Simulation summary

With GGA-PBEsol, we obtain for tetragonal AgAuZnSiS4 (I-4) (remark: doubtful) a mh* (harmonic average over directions) of 0.346 m_e.
Calculations on orthorhombic Nb-Pb compound Nb5Pb (Cmmm) with PET-OMat-S (machine-learned potential) yield a cell volume per atom of 19.2 A^3/atom.
Calculations on orthorhombic Mo-Ag-Pt compound MoAgPt (Cmmm) with r²SCAN yield a Debye temperature derived from elastic moduli of 305.1 K.
With GGA-PBEsol, we obtain for orthorhombic Mn-Fe-Co compound MnFe14Co (Cmmm) (uniaxial strain ε = +1% along [100]) a cell length a of 5.631 angstrom, a lattice constant b of 7.861 angstrom, a c of 7.853 angstrom, a D_calc of 8.557 g/cm3, a nearest-neighbor distance averaged over all atoms of 2.412 angstrom and a d_min(Mn–first shell) of 2.406 angstrom.
Calculations on tetragonal La-Au-Pb compound LaAu4Pb3 (P4/mmm) with r2SCAN+rVV10 yield a computed energy band gap of 0.00 eV.
Calculations on Cr4Al11 (P-1) (at 12 GPa) with MACE-MPA-0 (machine-learned potential) yield a cell volume per atom of 13.4 A^3/atom.
With MACE-MPA-0 (machine-learned potential), we obtain for VGa2 (Fddd) a formation energy from the elements of -0.13 eV/atom.
Calculations on monoclinic La-Pd-Pt-In compound La2Pd4Pt2In (C2/m) with PET-OMat-S (machine-learned potential) yield a cell volume per atom of 20.4 A^3/atom.
Calculations on rhombohedral scandium zirconium nitride (Sc8ZrN6) (R-3) with MACE-MPA-0 (machine-learned potential) (remark: without LO-TO splitting) yield an ω_max(Γ) of 492 1/cm.
With r2SCAN+SOC, we obtain for cubic sodium gold manganese telluride (NaAu3MnTe4) (P-43m) (at the lattice parameters of NaAu3TiTe4) a largest local magnetic moment (spin contribution) of 4.029 Bohr magnetons and a maximum magnitude of the site-projected orbital moment of 0.026 Bohr magnetons.
Calculations on AuPd3 (Cmmm) with MS0 yield an electronic density of states near the Fermi level (within about 0.2 eV) of 1.406 states/eV per atom and a mean Fermi velocity ⟨vF⟩ of 2.947 10⁵ m/s.
Calculations on tetra-auricupride (AuCu) with HSE (remark: doubtful) yield a mean Fermi velocity ⟨vF⟩ of 11.04 10⁵ m/s.
Calculations on tetragonal V-Cu-Ni compound V2Cu5Ni (P-4m2) with mBEEF yield an electronic density of states near the Fermi level (within about 0.2 eV) of 0.773 states/eV per atom.
With GGA-PBEsol, we obtain for HfTa2Ge2 (P4/mbm) (+1% uniaxial strain along [110]) an electronic density of states near the Fermi level (within about 0.2 eV) of 0.278 states/eV per atom, a strain energy Es of 1.291 meV per atom and a uniaxial normal stress (compression negative) of 2.401 GPa.
Calculations on trigonal Y3Cu3SeS5 (P31m) with GGA-PBEsol yield an average electron effective mass of 0.69 m_e.
With MEAM (force field), we obtain for tetragonal Mn-Fe-Ni compound MnFe3Ni12 (P4/mmm) (uniaxial strain ε = +0.5% along [110]) a cell volume per atom of 11.3 A^3/atom.
Calculations on FeIr2Al4 (P4/mmm) with r²SCAN yield a cell volume per atom of 14.2 A^3/atom.
With r²SCAN, we obtain for triclinic copper silver niobium oxide (Cu3AgNb4O12) (P1) (at a pressure of 5 GPa) a cell volume per atom of 11.0 A^3/atom.
Calculations on rhombohedral zirconium nitride (Zr4N3) (R3m) ((0001)-plane biaxial strain: -0.8%) with r²SCAN yield a cell length a of 3.211 angstrom, a c of 32.25 angstrom, a D_calc of 7.040 g/cm3, a nearest-neighbor distance averaged over all atoms of 2.267 angstrom, a d_min(Zr–first shell) of 2.240 angstrom and a maximum distance from Zr to its first-shell neighbors of 2.340 angstrom.
Calculations on TiNbPt3Al3 (Pmm2) with PET-OMat-S (machine-learned potential) (remark: without LO-TO splitting) yield an ω_max(Γ) of 368 1/cm.
With rVV10, we obtain for monoclinic C10H4F3NO2S (P21/c) (at a pressure of 8 GPa) (remark: doubtful) a mh* (harmonic average over directions) of 4.824 m_e.
Calculations on Pb2SeTe (Fd-3m) with GGA-PBEsol yield a cell volume per atom of 30.8 A^3/atom.
Calculations on tetragonal La-Au-Zn compound LaAu4Zn3 (P4/mmm) with HSE yield a formation energy from the elements of -0.38 eV/atom.
With r²SCAN, we obtain for tetragonal Ir-Ag-Zn compound Ir2AgZn5 (I4/mmm) (uniaxial strain ε = +1% along [100]) a c of 7.349 angstrom, a D_calc of 12.06 g/cm3, a nearest-neighbor distance averaged over all atoms of 2.686 angstrom, a d_min(Ir–first shell) of 2.686 angstrom, a maximum distance from Ir to its first-shell neighbors of 2.783 angstrom and an average lateral strain of -0.348 %.
With LDA (VWN), we obtain for cubic perovskite sodium tantalate (remark: doubtful) an average electron effective mass of 0.39 m_e.
Calculations on trigonal TiPtSe2Te2 (P3m1) (uniaxial strain ε = -3% along [1-100]) with r2SCAN+D3(BJ) yield a computed energy band gap of 0.00 eV.
Calculations on rhombohedral Y-Zn-Ga compound Y4Zn3Ga (R-3m) (uniaxial strain ε = +3.6% along [1-100]) with r²SCAN yield an average lateral strain of -0.812 %.
Calculations on orthorhombic Zn-Al compound Zn2Al (Immm) with HSE yield a computed energy band gap of 0.00 eV.
Calculations on monoclinic silver bismuth selenide (Ag3BiSe4) (Pc) with GGA-PBEsol yield a computed energy band gap of 0.00 eV.
Calculations on monoclinic Ag2CdGeS3Te (Cm) with GGA-PBEsol yield a formation energy from the elements of -0.27 eV/atom.
With MS-PBEl, we obtain for trigonal hafnium chromium aluminum carbide (HfCr3Al2C2) (P3m1) an electronic density of states near the Fermi level (within about 0.2 eV) of 0.518 states/eV per atom.
Calculations on orthorhombic Ta-Cr-Mo compound Ta6CrMo5 (Immm) with vdW-DF3-opt1 yield an electronic density of states near the Fermi level (within about 0.4 eV) of 0.811 states/eV per atom.